Calculated properties

gaseous WF5(OEt)⁻, doublet, anion of: ethoxopentafluorotungsten
functional: ωB97X-D3(BJ)
minimum W–F distance between central atom and ligand: 1.888 angstrom
longest centre–ligand distance r_max(W–F): 1.943 angstrom
distance between W and O: 1.870 angstrom
smallest angle subtended at tungsten by two bonded fluorine atoms: 88 deg
largest F–W–F bond angle: 179 deg
F-W-O bond angle (min.): 86 deg

gaseous WF4(OH)2
functional: PBE0-D3(BJ)
min. d(W-F) (central atom–ligand): 1.843 angstrom
d_max(W-F), center to ligand: 1.865 angstrom
min. d(W-O) (central atom–ligand): 1.844 angstrom
d_max(W-O), center to ligand: 1.860 angstrom
partial charge on the central W from IAO population analysis: 2.35 e
Bader charge of the central W atom: 3.47 e

gaseous WF5(NEtMe)⁻, doublet, anion of: (ethylmethylamido)pentafluorotungsten
functional: ωB97X-D3(BJ)
minimum W–F distance between central atom and ligand: 1.918 angstrom
longest centre–ligand distance r_max(W–F): 1.961 angstrom
distance between W and N: 1.955 angstrom
smallest angle subtended at tungsten by two bonded fluorine atoms: 88 deg
largest F–W–F bond angle: 178 deg
F-W-N bond angle (min.): 91 deg

gaseous WF5(NHMe)
functional: PBE0-D3(BJ)
min. d(W-F) (central atom–ligand): 1.839 angstrom
d_max(W-F), center to ligand: 1.867 angstrom
interatomic distance between the central tungsten atom and the nitrogen atom of the ligand: 1.924 angstrom
partial charge on the central W from IAO population analysis: 2.33 e
Bader charge of the central W atom: 3.39 e

gaseous WF6(NH3)
functional: PBE0-D3(BJ)
min. d(W-F) (central atom–ligand): 1.849 angstrom
d_max(W-F), center to ligand: 1.868 angstrom
interatomic distance between the central tungsten atom and the nitrogen atom of the ligand: 2.268 angstrom
partial charge on the central W from IAO population analysis: 2.44 e
Bader charge of the central W atom: 3.49 e

gaseous WF5(SMe)⁺, doublet, cation of: pentafluoro(methanethiolato)tungsten
functional: ωB97X-D3(BJ)
minimum W–F distance between central atom and ligand: 1.800 angstrom
longest centre–ligand distance r_max(W–F): 1.820 angstrom
distance between W and S: 2.581 angstrom
smallest angle subtended at tungsten by two bonded fluorine atoms: 89 deg
largest F–W–F bond angle: 165 deg
F-W-S bond angle (min.): 82 deg

gaseous WF5(NEtMe)⁺, doublet, cation of: (ethylmethylamido)pentafluorotungsten
functional: ωB97X-D3(BJ)
remark: the ion is at best metastable
minimum W–F distance between central atom and ligand: 1.805 angstrom
longest centre–ligand distance r_max(W–F): 1.821 angstrom
distance between W and N: 2.155 angstrom
smallest angle subtended at tungsten by two bonded fluorine atoms: 89 deg
largest F–W–F bond angle: 168 deg
F-W-N bond angle (min.): 83 deg

gaseous WF5(NMe2)
functional: PBE0-D3(BJ)
min. d(W-F) (central atom–ligand): 1.852 angstrom
d_max(W-F), center to ligand: 1.872 angstrom
interatomic distance between the central tungsten atom and the nitrogen atom of the ligand: 1.920 angstrom
partial charge on the central W from IAO population analysis: 2.32 e
Bader charge of the central W atom: 3.38 e